DFT results

MnCo2Ge [Fm-3m], Sb substituting for Co, 1 in 16
functional: DFT-PBEsol
density of states within about 0.4 eV of the Fermi energy: 0.470 states/eV per atom
spin polarisation in the vicinity of the Fermi level: 18.34 %
cell spin magnetic moment: 41.73 μ_B
largest local spin magnetic moment μ_spin: 3.131 μ_B

Mn3PtNi4 [Cmmm, orthorhombic]
functional: DFT-PBEsol
volume per atom: 11.9 Å3/atom

ScAu4Zn2Al [R-3m, rhombohedral], neutral Sc vacancy defect (Vac_Sc), 32 atoms per supercell
functional: AM05
density of states within about 0.4 eV of the Fermi energy: 0.354 states/eV per atom

Hf2Ge [I4/mcm, tetragonal], Si dopant on a Ge site (Si_Ge), 1 of 8 replaced
functional: PBEsol+SOC
substitution energy E_sub: -0.23 eV

Ti3Ge(001) slab [Cmcm, orthorhombic], 9.1 Å slab
functional: WC
electron work function: 4.24 eV

CaIrNiP2(100) slab [I-4m2, tetragonal], 5.9 Å slab
functional: DFT (LDA)
computed VBM–CBM gap: 0.00 eV

CuIn5(100) slab [I4/mcm, tetragonal], 7.0 Å slab
functional: WC
electron work function: 3.90 eV

Ti2TaFe [P4/mmm, tetragonal], neutral C in an interstitial position (C_i), 32-atom cell, chemical potentials of the pure elements
functional: MACE-MPA-0 (machine-learned potential)
defect formation enthalpy ΔHf: -1.67 eV

LiZnBO3 [P-1, triclinic], neutral Li antisite on the Zn site (Li_Zn) (3-fold site), 48 atoms per supercell
functional: AM05
computed maximum gap around the Fermi energy: 3.862 eV
computed energy gap between occupied and unoccupied states: 0.000 eV

TaAg5Pt3 [Imm2, orthorhombic]
functional: DFT-r2SCAN
volume per atom: 16.7 Å3/atom

Rh5CuAl4 [P4/mmm, tetragonal], neutral Rh antisite on the Al site (Rh_Al) (8-fold site), 40-atom cell, chemical potentials of the pure elements
functional: MACE-MPA-0 (machine-learned potential)
defect formation enthalpy ΔHf: 3.34 eV

MnSb2S4 [P-1, triclinic]
functional: TM
remark: not the ground state
largest local spin magnetic moment μ_spin: 4.305 μ_B

YO2 [C2/m], (010) surface, 3.7 Å film
functional: DFT-PBEsol
EA: 1.68 eV

W2TiSiC4(11-20) slab [P3m1, trigonal], 8.0 Å slab
functional: DFT-r2SCAN
valence band maximum below the vacuum level: 4.48 eV

Cu5AlP [P4/mmm, tetragonal], neutral H in an interstitial position (H_i), 28 atoms per supercell
functional: HSE12s
density of states within about 0.4 eV of the Fermi energy: 0.207 states/eV per atom

Li2TlAsS4 [I-42m, tetragonal]
functional: HSE12+SOC
conduction-band effective mass: 0.79 m0

double perovskite La2NiTiO6(010) slab, 8.3 Å slab
functional: optPBE-vdW
valence band maximum below the vacuum level: 5.18 eV

NaBiHf2O6 [C2/m, monoclinic], vanadium dopant on a Hf site, 1 of 6 replaced
functional: r2SCAN+D3(BJ)
remark: doubtful: it includes the strain energy of another functional's geometry
substitution energy E_sub: 2.46 eV

Pb4SeTe3 [Cmmm, orthorhombic]
functional: SevenNet-0 (machine-learned potential)
isotropic shear modulus μ (Hill approximation): 20.22 GPa
Hill-averaged Young's modulus: 51.58 GPa
Poisson's ratio (Voigt–Reuss–Hill average): 0.275
longitudinal sound speed in the polycrystalline material: 2.881 km s⁻¹
transverse sound velocity vt of the polycrystalline aggregate: 1.604 km s⁻¹
ΘD (elastic): 164.0 K

scandium sesquitelluride (Sc2Te3) [R-3, rhombohedral]
functional: CAM-B3LYP
computed VBM–CBM gap: 3.41 eV

Cd3MgZn2Se5Te [Cm]
functional: DFT-r2SCAN
conduction-band effective mass: 0.12 m0

Y5Ru4Ni [P4/mmm, tetragonal]
functional: DFT-HSE06
remark: doubtful: it includes the strain energy of another functional's geometry
ΔHf: -0.45 eV atom⁻¹

RuPtNiAl3(110) slab [P4mm, tetragonal], 6.4 Å slab
functional: r2SCAN+rVV10
remark: doubtful: it includes the strain energy of another functional's geometry
E_surf: 1.98 J/m2

TiIr2Al8 [Immm, orthorhombic]
functional: DFT-HSE06
ΔHf: -0.71 eV atom⁻¹

LaAg8Te6 [R-3, rhombohedral]
functional: DFT-PBEsol
remark: without LO-TO splitting
highest Γ-point phonon frequency: 161 cm^-1

NaLi2LaP2(11-20) slab [P-3m1, trigonal], 10.7 Å slab
functional: DFT-HSE06
valence band maximum below the vacuum level: 4.10 eV

CoNi3Ge2Si2 [Amm2], neutral H interstitial, 32-atom cell
functional: DFT-r2SCAN
largest displacement magnitude among host-lattice atoms: 0.088 angstrom

NbIr(100) slab [Pmma, orthorhombic], 13.7 Å slab
functional: DFT-PBEsol
electron work function: 4.36 eV

Sc3PtGa2Al3(10-10) slab [P-62m, hexagonal], 17.3 Å slab
functional: v2-sregTM
density of states within about 0.2 eV of the Fermi energy: 0.473 states/eV per atom

Zr2Ni4ZnAl(10-10) slab [P-3m1, trigonal], 14.1 Å slab
functional: DFT-PBEsol
electron work function: 3.86 eV

stannite-type CuMn2InSe4 [I-42m, tetragonal], neutral Mn vacancy defect (Vac_Mn), 32-atom cell, chemical potentials of the pure elements
functional: MACE-MPA-0 (machine-learned potential)
defect formation enthalpy ΔHf: 0.83 eV

InAlS2 [C2/m, monoclinic]
functional: DFT (LDA)
density of states within about 0.4 eV of the Fermi energy: 0.082 states/eV per atom